Calculated properties

formula & symmetry & case & theory & remark & result \\
\hline
cesium nickel selenide Cs$_2$NiSe$_4$ & No. 12 & - & r²SCAN+rVV10 & the crystal is unstable & energy liberated on incorporation of O$_2$ 4.04 eV per molecule \\
Rb4CdAs2 & R-3m & - & r²SCAN+rVV10 & - & energy liberated on incorporation of O$_2$ 6.76 eV per molecule; first-step O$_2$ uptake by mass 7.9 % \\
Cs$_3$Sb$_2$Te$_3$ & No. 146 & - & r²SCAN+rVV10 & the crystal is unstable & energy liberated on incorporation of O$_2$ 5.63 eV per molecule \\
trigonal IrTe$_2$ & - & - & r²SCAN+D4 & the crystal is unstable & energy liberated on incorporation of O$_2$ 2.86 eV per molecule \\
cesium lanthanum mercury telluride CsLaHgTe$_3$ & No. 63 & - & DFT (r2SCAN) & - & energy liberated on incorporation of O$_2$ 6.72 eV per molecule; first-step O$_2$ uptake by mass 1.9 % \\
TlSe-type TlInS$_2$ & - & - & r²SCAN+rVV10 & the crystal is unstable & energy liberated on incorporation of O$_2$ 4.10 eV per molecule \\
HoNi₂Si₂ & I4/mmm, No. 139 & - & DFT (r2SCAN) & - & energy liberated on incorporation of O$_2$ 9.77 eV per molecule; first-step O$_2$ uptake by mass 7.1 % \\
zinc tin nitride ZnSnN$_2$ & No. 26 & - & DFT (r2SCAN) & - & energy liberated on incorporation of O$_2$ 5.84 eV per molecule; first-step O$_2$ uptake by mass 7.5 % \\
KScSn2S6 & C2/m & - & r²SCAN+rVV10 & the crystal is unstable & energy liberated on incorporation of O$_2$ 5.94 eV per molecule \\
CsCuTe4 & P212121 & - & r²SCAN+rVV10 & the crystal is unstable & energy liberated on incorporation of O$_2$ 3.71 eV per molecule \\
Sb$_2$Te$_3$ & No. 12 & - & r²SCAN+D4 & the crystal is unstable & energy liberated on incorporation of O$_2$ 4.48 eV per molecule \\
potassium platinum indium sulfide KPt$_2$InS$_6$ & No. 12 & - & DFT (r2SCAN) & - & energy liberated on incorporation of O$_2$ 4.41 eV per molecule; first-step O$_2$ uptake by mass 3.5 % \\
bismuth hafnium sulfide Bi$_2$Hf$_5$S$_{13}$ & No. 166 & species: O2 & r²SCAN+rVV10 & - & energy liberated on incorporation of O$_2$ 6.60 eV per molecule; first-step O$_2$ uptake by mass 2.3 % \\
KLa2CuTe6 & C2/c & - & r²SCAN+rVV10 & the crystal is unstable & energy liberated on incorporation of O$_2$ 8.56 eV per molecule \\
potassium niobium rhodium phosphide K$_2$NbRhP$_2$ & No. 72 & - & r²SCAN+rVV10 & the crystal is unstable & energy liberated on incorporation of O$_2$ 16.32 eV per molecule \\
cadmium zinc sulfide CdZnS$_2$ & No. 26 & - & r²SCAN+rVV10 & - & energy liberated on incorporation of O$_2$ 3.98 eV per molecule; first-step O$_2$ uptake by mass 26.5 % \\